Simulation summary

Compound, Symmetry, System, Functional, Remark, Result
NbMoCo4, P-3m1, "(10-10) surface, 8.1 Å film", DFT (PBEsol), doubtful, largest spin moment on one atom 1.033 μB
VOF2, "Cc, monoclinic", -, DFT-LDA, -, largest spin moment on one atom 1.120 μB
kyanite (Al2SiO5), P-1, "Pt substituting for Al (site 4 of 4), 1 in 8", r2SCAN meta-GGA, -, substitution energy 8.84 eV
InBiO3, "Pna21, orthorhombic", "(100) surface plane, 11.9 Å thick", HSE06 hybrid DFT, -, electron affinity 3.09 eV
Al4InAs4Sb, "R3m, rhombohedral", "(11-20) surface plane, 8.3 Å thick", HSE06 hybrid DFT, -, calculated smallest direct gap 1.933 eV
ordered AuIn0.5Al1.5, "P-4m2, tetragonal", -, r2SCAN meta-GGA, -, density of states within about 0.4 eV of the Fermi level 0.276 states/eV per atom
ordered In0.8Al0.2N, "I-4m2, tetragonal", "(100) surface plane, 6.9 Å thick", DFT (PBEsol), "doubtful: the cells may differ in a second way, such as a distortion that only some of them made, so their differences needn't come from the stated change", ionization energy 5.33 eV
Zn4AuPt3, "P4/mmm, tetragonal", -, r2SCAN meta-GGA, -, lattice constant a 2.862 Å; lattice constant c 14.21 Å
LaH2I, R-3m, "sheet, 2 layers", MGGAC, -, electron effective mass 1.30 electron masses
ZrIr2In, P4/mmm, "neutral Ir-on-In antisite, 32-atom cell", HISS, -, density of states within about 0.4 eV of the Fermi level 0.242 states/eV per atom
Zn3Ni2Sr, "P6/mmm, hexagonal", -, HSE06 hybrid DFT, -, density of states within about 0.4 eV of the Fermi level 0.377 states/eV per atom; shear modulus (Hill average) 34.45 GPa; Young's modulus (Hill average) 90.11 GPa; elastic constant C11 110.8 GPa; elastic constant C12 42.30 GPa; elastic constant C13 70.15 GPa
TiTaSb, I4/mmm, "(001) surface, 14.3 Å film", HSE06 hybrid DFT, -, work function 3.59 eV
Ni3Pt2Co2, "R3m, rhombohedral", -, TM, -, density of states within about 0.4 eV of the Fermi level 1.129 states/eV per atom; spin polarisation near the Fermi level -66.09 %; largest spin moment on one atom 1.884 μB
TaTi2Si6, "C222, orthorhombic", -, PBEsol+DMFT, -, largest lasting moment of a d shell in the paramagnet 0.074 μB; largest instantaneous moment of a d shell 1.631 μB; mass enhancement of the quasiparticles 1.070
GaRh5Mg2B2, "P4/mbm, tetragonal", "C_B center, 1 out of 8", HSE06 hybrid DFT, -, substitution energy 1.97 eV
Pt5MgP, "P4/mmm, tetragonal", "Ag_Mg center, 1 out of 4", r2SCAN meta-GGA, -, substitution energy 3.06 eV